Calculated properties

Crystal, System, Functional, Remark, Result
amorphous Ga-Zn mixed oxide with a molar Ga-to-Zn ratio of 5:1, "O atom (bonded to 2 Ga and 1 Zn; 2.87 Å from the defect) at interstitial H (charge -1; as H on metal; nearest metals Ga at 1.6 Å, Ga at 2.7 Å, Ga at 3.2 Å, Ga at 3.2 Å and Zn at 3.4 Å)", DFT-r2SCAN, "not checked against measurements; a learned potential made the glass; usually not the lowest form at this charge; includes a lasting rearrangement of the glass; without the cell's charged background, about 0.2 eV higher per unit of positive charge; with the core hole its sign may differ", initial-state O 1s core-level shift (CLS) from the mean O binding energy in the defect-free film -0.23 eV; initial-state oxygen 1s core-electron binding energy minus that of the same atom without the defect -0.14 eV
amorphous In-Ga mixed oxide with a molar In-to-Ga ratio of 1:5, "O atom (bonded to 1 In and 2 Ga; 2.87 Å from the defect) at an O vacancy (charge 0; the missing O was bonded to 3 Ga; nearest metals Ga at 1.5 Å, Ga at 1.6 Å, Ga at 2.3 Å, In at 3.5 Å and Ga at 3.7 Å)", DFT-r2SCAN, not checked against measurements; a learned potential made the glass; with the core hole its sign may differ, initial-state O 1s core-level shift (CLS) from the mean O binding energy in the defect-free film 0.00 eV; initial-state oxygen 1s core-electron binding energy minus that of the same atom without the defect 0.32 eV
amorphous form of Ga2O3, "O atom (bonded to 2 Ga; to 3 Ga without the defect; 2.41 Å from the defect) at an O vacancy (charge +2; the missing O was bonded to 3 Ga; nearest metals Ga at 1.4 Å, Ga at 2.0 Å, Ga at 2.3 Å, Ga at 2.7 Å and Ga at 3.3 Å)", DFT-r2SCAN, "not checked against measurements; a learned potential made the glass; without the cell's charged background, about 0.2 eV higher per unit of positive charge; with the core hole its sign may differ", initial-state O 1s core-level shift (CLS) from the mean O binding energy in the defect-free film -0.51 eV; initial-state oxygen 1s core-electron binding energy minus that of the same atom without the defect -0.20 eV
a-InGaZnO (In:Ga:Zn = 3:1:1), "O atom (bonded to 1 In and 2 Ga; 3.21 Å from the defect) at interstitial H (charge -1; as a hydroxyl; nearest metals Ga at 2.4 Å, Zn at 2.5 Å, In at 2.6 Å, In at 2.8 Å and In at 2.9 Å)", DFT-r2SCAN, "not checked against measurements; a learned potential made the glass; it may ionize in a larger cell; metals trap two of the electrons, and in HSE06 such forms are almost never as stable as charge +1; includes a lasting rearrangement of the glass; without the cell's charged background, about 0.2 eV higher per unit of positive charge; with the core hole its sign may differ", initial-state O 1s core-level shift (CLS) from the mean O binding energy in the defect-free film 0.23 eV; initial-state oxygen 1s core-electron binding energy minus that of the same atom without the defect 0.03 eV
amorphous Ga-Zn mixed oxide with a molar Ga-to-Zn ratio of 1:5, "O atom (bonded to 1 Ga and 3 Zn; 3.32 Å from the defect) at interstitial H (charge +1; as a hydroxyl; nearest metals Zn at 2.5 Å, Zn at 2.5 Å, Ga at 2.7 Å, Zn at 2.9 Å and Zn at 3.3 Å)", DFT-r2SCAN, "not checked against measurements; a learned potential made the glass; without the cell's charged background, about 0.2 eV higher per unit of positive charge; with the core hole its sign may differ", initial-state O 1s core-level shift (CLS) from the mean O binding energy in the defect-free film 0.43 eV; initial-state oxygen 1s core-electron binding energy minus that of the same atom without the defect -0.01 eV
amorphous In-Ga mixed oxide with a molar In-to-Ga ratio of 1:2, "O atom (bonded to 1 In and 2 Ga; 2.57 Å from the defect) at interstitial H (charge -1; as H on metal; nearest metals In at 1.8 Å, In at 2.0 Å, Ga at 2.7 Å, Ga at 2.9 Å and Ga at 3.0 Å)", DFT-r2SCAN, "not checked against measurements; a learned potential made the glass; usually not the lowest form at this charge; without the cell's charged background, about 0.2 eV higher per unit of positive charge; with the core hole its sign may differ", initial-state O 1s core-level shift (CLS) from the mean O binding energy in the defect-free film -0.23 eV; initial-state oxygen 1s core-electron binding energy minus that of the same atom without the defect -0.01 eV
amorphous In-Ga-Zn oxide (In:Ga:Zn = 10:1:1), "O atom (bonded to 4 In; 3.11 Å from the defect) at interstitial H (charge -1; as H on metal; nearest metals In at 1.8 Å, In at 2.6 Å, In at 2.9 Å, In at 3.0 Å and In at 3.1 Å)", DFT-r2SCAN, "not checked against measurements; a learned potential made the glass; the structure isn't a minimum in HSE06; usually not the lowest form at this charge; without the cell's charged background, about 0.2 eV higher per unit of positive charge; with the core hole its sign may differ", initial-state O 1s core-level shift (CLS) from the mean O binding energy in the defect-free film 0.08 eV; initial-state oxygen 1s core-electron binding energy minus that of the same atom without the defect 0.14 eV
amorphous Ga-Zn mixed oxide with a molar Ga-to-Zn ratio of 2:1, "O atom (bonded to 2 Ga and 1 Zn; 2.65 Å from the defect) at an O vacancy holding one H (charge -1; as H on metal; the missing O was bonded to 3 Ga; nearest metals Ga at 1.5 Å, Ga at 1.7 Å, Ga at 2.1 Å, Zn at 3.6 Å and Ga at 3.6 Å)", DFT-r2SCAN, "not checked against measurements; a learned potential made the glass; metals trap two of the electrons; without the cell's charged background, about 0.2 eV higher per unit of positive charge; with the core hole its sign may differ", initial-state O 1s core-level shift (CLS) from the mean O binding energy in the defect-free film -0.35 eV; initial-state oxygen 1s core-electron binding energy minus that of the same atom without the defect -0.14 eV
amorphous Ga-Zn mixed oxide with a molar Ga-to-Zn ratio of 1:2, "O atom (bonded to 1 Ga and 2 Zn; 3.94 Å from the defect) at interstitial H (charge -1; as a hydroxyl; nearest metals Zn at 2.4 Å, Zn at 2.4 Å, Zn at 2.7 Å, Zn at 2.9 Å and Ga at 3.3 Å)", DFT-r2SCAN, "not checked against measurements; a learned potential made the glass; metals trap two of the electrons, and in HSE06 such forms are almost never as stable as charge +1; includes a lasting rearrangement of the glass; without the cell's charged background, about 0.2 eV higher per unit of positive charge; with the core hole its sign may differ", initial-state O 1s core-level shift (CLS) from the mean O binding energy in the defect-free film -0.31 eV; initial-state oxygen 1s core-electron binding energy minus that of the same atom without the defect 0.16 eV
a-InGaZnO (In:Ga:Zn = 1:2:1), "O atom (bonded to 2 In and 1 Zn; to 2 In and 2 Ga without the defect; 1.90 Å from the defect) at an O vacancy (charge +2; the missing O was bonded to 1 In and 2 Zn; nearest metals Zn at 2.0 Å, In at 2.0 Å, Zn at 2.1 Å, Ga at 3.5 Å and In at 3.7 Å)", DFT-r2SCAN, "not checked against measurements; a learned potential made the glass; includes a lasting rearrangement of the glass; without the cell's charged background, about 0.2 eV higher per unit of positive charge; with the core hole its sign may differ", initial-state O 1s core-level shift (CLS) from the mean O binding energy in the defect-free film -0.12 eV; initial-state oxygen 1s core-electron binding energy minus that of the same atom without the defect -0.23 eV
amorphous In-Ga mixed oxide with a molar In-to-Ga ratio of 2:1, "O atom (bonded to 2 In and 1 Ga; 2.89 Å from the defect) at interstitial H (charge -1; as a hydroxyl; nearest metals Ga at 2.5 Å, In at 2.6 Å, In at 2.7 Å, Ga at 2.8 Å and In at 3.5 Å)", DFT-r2SCAN, "not checked against measurements; a learned potential made the glass; it may ionize in a larger cell; metals trap two of the electrons, and in HSE06 such forms are almost never as stable as charge +1; without the cell's charged background, about 0.2 eV higher per unit of positive charge; with the core hole its sign may differ", initial-state O 1s core-level shift (CLS) from the mean O binding energy in the defect-free film -0.35 eV; initial-state oxygen 1s core-electron binding energy minus that of the same atom without the defect -0.22 eV
a-InGaZnO (In:Ga:Zn = 1:4:1), "O atom (bonded to 1 In and 2 Ga; 2.60 Å from the defect) at an O vacancy holding one H (charge -1; as H on metal; the missing O was bonded to 2 Ga and 1 Zn; nearest metals Zn at 1.6 Å, Ga at 1.7 Å, Ga at 1.9 Å, Ga at 3.2 Å and Ga at 3.2 Å)", DFT-r2SCAN, "not checked against measurements; a learned potential made the glass; metals trap two of the electrons, and in HSE06 such forms are almost never as stable as charge +1; without the cell's charged background, about 0.2 eV higher per unit of positive charge; with the core hole its sign may differ", initial-state O 1s core-level shift (CLS) from the mean O binding energy in the defect-free film -0.61 eV; initial-state oxygen 1s core-electron binding energy minus that of the same atom without the defect -0.34 eV
a-InGaZnO (In:Ga:Zn = 1:3:6), "O atom (bonded to 1 In and 3 Zn; 3.27 Å from the defect) at an O vacancy with one H 4.0 Å away (charge -1; as H on metal; the missing O was bonded to 2 Ga and 2 Zn; the metals nearest to the vacant site are Ga at 1.3 Å, Zn at 1.8 Å, Zn at 2.0 Å, Zn at 3.1 Å and Ga at 3.6 Å)", DFT-r2SCAN, "not checked against measurements; a learned potential made the glass; metals trap two of the electrons, and in HSE06 such forms are almost never as stable as charge +1; includes a lasting rearrangement of the glass; without the cell's charged background, about 0.2 eV higher per unit of positive charge; with the core hole its sign may differ", initial-state O 1s core-level shift (CLS) from the mean O binding energy in the defect-free film 0.55 eV; initial-state oxygen 1s core-electron binding energy minus that of the same atom without the defect -0.17 eV
amorphous In-Zn mixed oxide with a molar In-to-Zn ratio of 1:2, "O atom (bonded to 1 In and 3 Zn; 3.31 Å from the defect) at interstitial H (charge -1; as a hydroxyl; nearest metals Zn at 2.3 Å, Zn at 2.5 Å, In at 2.6 Å, In at 2.6 Å and In at 2.8 Å)", DFT-r2SCAN, "not checked against measurements; a learned potential made the glass; it may ionize in a larger cell; metals trap two of the electrons, and in HSE06 such forms are almost never as stable as charge +1; includes a lasting rearrangement of the glass; without the cell's charged background, about 0.2 eV higher per unit of positive charge; with the core hole its sign may differ", initial-state O 1s core-level shift (CLS) from the mean O binding energy in the defect-free film 0.02 eV; initial-state oxygen 1s core-electron binding energy minus that of the same atom without the defect 0.29 eV
amorphous In-Zn mixed oxide with a molar In-to-Zn ratio of 2:1, "O atom (bonded to 3 In; 3.57 Å from the defect) at an O vacancy holding one H (charge +1; as H on metal; the missing O was bonded to 3 In and 1 Zn; nearest metals In at 2.0 Å, Zn at 2.2 Å, In at 2.2 Å, In at 2.7 Å and Zn at 3.3 Å)", DFT-r2SCAN, "not checked against measurements; a learned potential made the glass; without the cell's charged background, about 0.2 eV higher per unit of positive charge; with the core hole its sign may differ", initial-state O 1s core-level shift (CLS) from the mean O binding energy in the defect-free film -0.23 eV; initial-state oxygen 1s core-electron binding energy minus that of the same atom without the defect -0.05 eV
amorphous In-Zn mixed oxide with a molar In-to-Zn ratio of 5:1, "O atom (bonded to 3 In and 1 Zn; 3.65 Å from the defect) at interstitial H (charge -1; as a hydroxyl; nearest metals In at 2.4 Å, In at 2.7 Å, In at 2.8 Å, In at 2.8 Å and Zn at 3.2 Å)", DFT-r2SCAN, "not checked against measurements; a learned potential made the glass; it may ionize in a larger cell; metals trap two of the electrons, and in HSE06 such forms are almost never as stable as charge +1; includes a lasting rearrangement of the glass; without the cell's charged background, about 0.2 eV higher per unit of positive charge; with the core hole its sign may differ", initial-state O 1s core-level shift (CLS) from the mean O binding energy in the defect-free film -0.05 eV; initial-state oxygen 1s core-electron binding energy minus that of the same atom without the defect 0.09 eV
amorphous In-Ga-Zn oxide (In:Ga:Zn = 4:1:1), "O atom (neighbours Zn at 1.91 Å (which has 4 O), In at 2.06 Å (5 O), In at 2.19 Å (4 O); 3.68 Å from the defect) at an O vacancy holding one H (charge -1; as H on metal; the missing O was bonded to 3 In and 1 Zn; nearest metals In at 1.9 Å, Zn at 2.2 Å, In at 2.3 Å, In at 2.5 Å and Ga at 3.2 Å)", DFT-r2SCAN, "not checked against measurements; a learned potential made the glass; it may ionize in a larger cell; metals trap two of the electrons, and in HSE06 such forms are almost never as stable as charge +1; without the cell's charged background, about 0.2 eV higher per unit of positive charge; with the core hole its sign may differ", initial-state O 1s core-level shift (CLS) from the mean O binding energy in the defect-free film -0.58 eV; initial-state oxygen 1s core-electron binding energy minus that of the same atom without the defect -0.93 eV
a-InGaZnO (In:Ga:Zn = 2:1:2), "O atom (neighbours Ga at 1.81 Å (which has 4 O), Zn at 2.00 Å (4 O), In at 2.11 Å (5 O)), defect-free, melt-quenched sample 6", DFT-r2SCAN, not checked against measurements; a learned potential made the glass, initial-state O 1s core-level shift (CLS) from the mean O binding energy in the defect-free film -0.39 eV